Computed values

Q: What does r2SCAN+rVV10 give for triclinic Br6 Tl2 U1 in P-1?
A: The hole effective density of states (Nv) at 300 K is 2.1e+20 per cm³, the VB1–VB2 splitting in the spin channel of the VBM is 0.06 eV and the E_VBM − E_VBM(opposite spin) is 1.46 eV.

Q: What does r2SCAN+U give for monoclinic O12 V2 Y5 in C2/m?
A: The V/N is 12.7 Å³ per atom.

Task: estimate the r2SCAN meta-GGA result for tetragonal Al2 Rh3 W1 in P4/mmm (remark: metallic, and in good metals electrons carry most of the heat).
Answer: K/μ 1.75, compressional wave velocity 6.29 km s⁻¹, shear sound velocity 3.59 km s⁻¹, Debye velocity 3.98 km s⁻¹, θD 497 K and minimum lattice thermal conductivity κ_min 1.3 W m⁻¹ K⁻¹

Q: What does r2SCAN meta-GGA give for orthorhombic O15 P4 Si1 Y2 in P21212?
A: The ΔEf is -2.93 eV per atom.

Task: estimate the r2SCAN+rVV10 result for orthorhombic Li2 O3 Po1 in Cmme.
Answer: V/N 14.6 Å³ per atom

Q: What does r2SCAN shifted to the HSE06 gap give for orthorhombic Cu1 F6 Hg1 Rb1 in Imma?
A: The long-wavelength refractive index is 1.69, the ε∞ is 2.84, the RI at 589 nm is 1.75, the static electronic birefringence is 0.033, the birefringence (λ = 589 nm) is 0.053 and the V-number is 13.

Q: What does r2SCAN+U give for monoclinic Br6 Ce1 Ga1 In2 in P21/c?
A: The magnetization M is 0.10 μB/atom.

Q: What does r2SCAN meta-GGA give for monoclinic Fe3 P4 Pt1 in Pm?
A: The stiffness coefficient c46 is -9.8 GPa.